Simulation summary

1. V3Ga2C (space group P4132), Si substituting for Ga, 1 in 8: HSE06 (remark: doubtful: it includes the strain energy of another functional's geometry) substitution energy -0.01 eV
2. NbMo<sub>3</sub>Se<sub>4</sub>Te<sub>4</sub> (space group P3m1), vanadium atom occupying a Mo lattice site (next to 6 Se), 1 in 9: MS0 (remark: doubtful: it includes the strain energy of another functional's geometry) substitution energy -0.04 eV
3. YAlGeO5 (space group Pbam), Si substituting for Al, 1 in 4: HSE06 (remark: doubtful: it includes the strain energy of another functional's geometry) substitution energy 3.58 eV
4. Ca2PtAu (space group P4/mmm), Pd substituting for Au, 1 in 8: r²SCAN+SOC (remark: doubtful: it includes the strain energy of another functional's geometry) substitution energy 0.23 eV
5. Ta<sub>2</sub>NbIn<sub>2</sub>S<sub>6</sub> (space group C2), P<sub>S</sub> defect, 1 in 18: HSE06 (remark: doubtful: it includes the strain energy of another functional's geometry) substitution energy 1.62 eV
6. Ag<sub>4</sub>Zn<sub>5</sub> (space group I4/mmm), In<sub>Zn</sub> defect (next to 4 Ag and 8 Zn), 1 in 15: PBEsol substitution energy 0.40 eV
7. cubic quadruple perovskite LaMn<sub>7</sub>O<sub>12</sub>, Sn<sub>Mn</sub> defect (4-fold site), 1 in 14: PBEsol (remark: doubtful) substitution energy 1.33 eV
8. InGaSeTe, Mg substituting for In in a sheet, 1 in 9: r2SCAN (remark: doubtful) substitution energy 0.09 eV
9. NbRh (space group Pmma), Hf<sub>Nb</sub> defect (site 2 of 2), 1 in 12: LDA (remark: doubtful: it includes the strain energy of another functional's geometry) substitution energy -0.50 eV
10. Tl3SCl (space group C2/m), Ca substituting for Tl (next to 3 S), 1 in 18: rVV10 substitution energy -1.98 eV
11. LuCo<sub>3</sub>B<sub>2</sub> (space group P6/mmm), Y<sub>Lu</sub> defect, 1 in 6: r²SCAN+SOC substitution energy 0.30 eV
12. In<sub>6</sub>NP<sub>2</sub>As<sub>3</sub> (space group P1), Sn<sub>As</sub> defect (site 1 of 3), 1 in 12: HSE06 (remark: doubtful) substitution energy 2.13 eV
13. K<sub>2</sub>HfTaO<sub>6</sub> (space group Fm-3m), Ca<sub>K</sub> defect, 1 in 8: AM05 (remark: doubtful: it includes the strain energy of another functional's geometry) substitution energy -4.09 eV
14. Al$_{3}$GaInN$_{5}$ (space group Cm), O$_{N}$ defect (next to 2 Al, 1 Ga and 1 In), substituted fraction x = 1/15: MACE-MPA-0 (machine-learned potential) substitution energy -2.44 eV
15. B2 Mg2 Rh5 Zn1 (space group P4/mbm), Ag at the Mg position, substituted fraction x = 1/8: MACE-MPA-0 (machine-learned potential) substitution energy 1.89 eV
16. M-type yttrium orthotantalate, Ru<sub>Ta</sub> defect, 1 in 4: r2SCAN substitution energy 8.05 eV
17. magnesium germanium diphosphide (space group I-42d), Y<sub>Mg</sub> defect, 1 in 8: r2SCAN substitution energy 0.28 eV
18. RuPtAl<sub>2</sub> (space group P4/mmm), Ni<sub>Pt</sub> defect, 1 in 8: r²SCAN+rVV10 substitution energy 0.92 eV
19. KBe2BO3F2 (space group R32), Ba substituting for K, 1 in 4: PET-MAD-S 1.6 (machine-learned potential) substitution energy -1.26 eV
20. AuIn (space group P6<sub>3</sub>/mmc), Pb<sub>In</sub> defect, 1 in 16: HSE06 (remark: doubtful) substitution energy 0.34 eV
21. IrNiSi4 (space group R-3m), Ge substituting for Si (4-fold site), 1 in 16: PBEsol substitution energy 0.62 eV
22. Ir<sub>5</sub>Rh<sub>3</sub> (space group Cmmm), Pt<sub>Rh</sub> defect (next to 10 Ir and 2 Rh), 1 in 12: PET-OMAD-S (machine-learned potential) substitution energy 0.21 eV
23. BaIrIn<sub>4</sub> (space group Pmma), Pb<sub>In</sub> defect (next to 2 Ir), 1 in 16: SevenNet-l3i5 (machine-learned potential) substitution energy 0.68 eV
24. MgY<sub>2</sub>Zn<sub>3</sub> (space group P-3m1), Sr<sub>Y</sub> defect (site 3 of 3), 1 in 12: SOGGA (remark: doubtful: it includes the strain energy of another functional's geometry) substitution energy 0.93 eV